lithium indium telluride (space group I4/mcm) | r²SCAN | volumetric mass density 5.20 g/cm^3 | signed distance to the hull of all other phases (positive above) 153 meV per atom | cohesive energy (E_coh) 2.76 eV/atom; vs experiment: LiInTe2 (tetragonal, I-42d): density 4.87 g/cm³
Mn4ZnS5 (space group Imm2) | r²SCAN | volumetric mass density 3.53 g/cm^3 | cohesive energy (E_coh) 4.00 eV/atom
CeBr2Cl2 (space group P2/c) | r2SCAN+rVV10 | volumetric mass density 3.74 g/cm^3 | signed distance to the hull of all other phases (positive above) 92 meV per atom | cohesive energy (E_coh) 3.95 eV/atom
erniggliite (SnTl2As2S6) | rev-vdW-DF2 | volumetric mass density 5.12 g/cm^3 | signed distance to the hull of all other phases (positive above) -12 meV per atom; vs experiment: density 5.24 g/cm³ (erniggliite, X-ray density)
CdZnTe2 (space group R3m) | r2SCAN+rVV10 | volumetric mass density 5.74 g/cm^3 | signed distance to the hull of all other phases (positive above) 21 meV per atom | cohesive energy (E_coh) 2.51 eV/atom
Na2Au (space group Pnma) | r²SCAN | volumetric mass density 5.09 g/cm^3 | signed distance to the hull of all other phases (positive above) 52 meV per atom | cohesive energy (E_coh) 2.09 eV/atom | DOS(EF) 0.26 per eV per atom
Y5CAs3 (space group P6_3/mcm) | r²SCAN | volumetric mass density 5.77 g/cm^3 | signed distance to the hull of all other phases (positive above) 110 meV per atom | cohesive energy (E_coh) 5.33 eV/atom | DOS(EF) 0.50 per eV per atom
Ag2S (space group P21/c) | GGA-PBEsol | volumetric mass density 7.40 g/cm^3; vs experiment: density 7.3 g/cm³ (293 to 298 K)
SnSrK2I6 (space group P2_1/c) | r²SCAN | volumetric mass density 3.94 g/cm^3 | signed distance to the hull of all other phases (positive above) 11 meV per atom | cohesive energy (E_coh) 2.85 eV/atom
MnOs2O6 (space group C2/m) | r2SCAN+U | volumetric mass density 8.92 g/cm^3 | signed distance to the hull of all other phases (positive above) -2 meV per atom
Be2NiMn (space group F-43m) | r²SCAN | volumetric mass density 5.59 g/cm^3 | cohesive energy (E_coh) 4.04 eV/atom | DOS(EF) 0.37 per eV per atom
ScYGe (space group P4/nmm) | GGA-PBE | volumetric mass density 4.90 g/cm^3 | signed distance to the hull of all other phases (positive above) 16 meV per atom | cohesive energy (E_coh) 4.75 eV/atom | DOS(EF) 0.94 per eV per atom
KClO3 phase II (space group R3m) | r²SCAN | volumetric mass density 2.51 g/cm^3 | signed distance to the hull of all other phases (positive above) 111 meV per atom | cohesive energy (E_coh) 2.93 eV/atom; vs experiment: KClO3 (monoclinic, P21/m): density 2.338 g/cm³
thallium carbodiimide (space group P-1) | r2SCAN+rVV10 | volumetric mass density 7.60 g/cm^3 | signed distance to the hull of all other phases (positive above) 83 meV per atom | cohesive energy (E_coh) 4.34 eV/atom
TiNi2 (space group I4/mmm) | r²SCAN | volumetric mass density 7.52 g/cm^3 | cohesive energy (E_coh) 5.04 eV/atom | DOS(EF) 0.78 per eV per atom
Cu2CsI3 (space group Cmcm) | r2SCAN+rVV10 | volumetric mass density 5.19 g/cm^3 | signed distance to the hull of all other phases (positive above) 4 meV per atom | cohesive energy (E_coh) 2.96 eV/atom; vs experiment: density 5.01 g/cm³ (single crystal)
LuNi2Pb (space group Fm-3m) | r²SCAN | volumetric mass density 12.45 g/cm^3 | signed distance to the hull of all other phases (positive above) 109 meV per atom | cohesive energy (E_coh) 4.37 eV/atom | DOS(EF) 0.56 per eV per atom
FeCdS2 (space group I-42d) | r2SCAN+rVV10 | volumetric mass density 4.40 g/cm^3 | signed distance to the hull of all other phases (positive above) 57 meV per atom | cohesive energy (E_coh) 3.70 eV/atom
AuLaSb (space group P6_3/mmc) | r²SCAN | volumetric mass density 9.34 g/cm^3 | cohesive energy (E_coh) 4.42 eV/atom | DOS(EF) 0.037 per eV per atom
PdK2ICl4 (space group P2_1/c) | r²SCAN | volumetric mass density 3.13 g/cm^3 | signed distance to the hull of all other phases (positive above) 36 meV per atom | cohesive energy (E_coh) 2.91 eV/atom
Gd4CH2Se3 (space group P63/mmc) | GGA-PBE | volumetric mass density 7.76 g/cm^3 | signed distance to the hull of all other phases (positive above) 20 meV per atom | cohesive energy (E_coh) 4.81 eV/atom
Cr3MnNaS6 (space group C2) | r²SCAN | volumetric mass density 3.59 g/cm^3 | signed distance to the hull of all other phases (positive above) 43 meV per atom | cohesive energy (E_coh) 4.08 eV/atom
palmierite-type Nb2Ba3O8 | r²SCAN | volumetric mass density 5.32 g/cm^3 | signed distance to the hull of all other phases (positive above) 24 meV per atom | cohesive energy (E_coh) 6.37 eV/atom
ferrous chloride (space group P-6m2) | r2SCAN+rVV10 | volumetric mass density 3.29 g/cm^3 | cohesive energy (E_coh) 3.55 eV/atom; vs experiment: FeCl2 (R-3m): cohesive energy 3.47 eV per atom (heats of formation); FeCl2 (lawrencite, R-3m): density 3.16 g/cm³ (specific gravity)